DFT results

## RbCuCoO2 (P21)
r2SCAN+U results
largest atomic magnetic moment: 2.48 Bohr magnetons
saturation magnetisation μ_0M_s: 0.00 T
energy gain of the FM state over the most stable alternative spin configuration: -51 meV per magnetic atom

## MnAlZrO5 (P21/c)
r2SCAN+U results
largest atomic magnetic moment: 3.22 Bohr magnetons
saturation magnetisation μ_0M_s: 0.00 T
energy gain of the FM state over the most stable alternative spin configuration: -20 meV per magnetic atom

## VNb<sub>2</sub>O<sub>4</sub> (C2/m)
r2SCAN+U results
remark: the magnetic order is undecided
largest atomic magnetic moment: 1.55 Bohr magnetons
saturation magnetisation μ_0M_s: 0.28 T
abs((N_↑ − N_↓)/(N_↑ + N_↓)) at E<sub>F</sub>: 9 %
energy gain of the FM state over the most stable alternative spin configuration: 4.1 meV per magnetic atom

## Co<sub>6</sub>Mn<sub>3</sub>Ge<sub>2</sub>P (P-3m1)
r2SCAN results
largest atomic magnetic moment: 3.24 Bohr magnetons
saturation magnetisation μ_0M_s: 1.38 T
abs((N_↑ − N_↓)/(N_↑ + N_↓)) at E<sub>F</sub>: 100 %
energy gain of the FM state over the most stable alternative spin configuration: 121 meV per magnetic atom

## ZnCuO<sub>2</sub> (Pna2<sub>1</sub>)
r2SCAN+U results
remark: the magnetic order is undecided
largest atomic magnetic moment: 0.69 Bohr magnetons
saturation magnetisation μ_0M_s: 0.26 T
energy gain of the FM state over the most stable alternative spin configuration: 0.0 meV per magnetic atom

## MoCu<sub>2</sub>O<sub>3</sub> (Cm)
r2SCAN results
largest atomic magnetic moment: 0.73 Bohr magnetons

## RuAg<sub>4</sub>O<sub>5</sub> (P-1)
r2SCAN results
largest atomic magnetic moment: 1.33 Bohr magnetons
saturation magnetisation μ_0M_s: 0.00 T
energy gain of the FM state over the most stable alternative spin configuration: -26 meV per magnetic atom

## Hf2Ga2N (P4/nmm)
r2SCAN results
largest atomic magnetic moment: 0.20 Bohr magnetons
saturation magnetisation μ_0M_s: 0.00 T
abs((N_↑ − N_↓)/(N_↑ + N_↓)) at E<sub>F</sub>: 0.00 %
energy gain of the FM state over the most stable alternative spin configuration: -25 meV per magnetic atom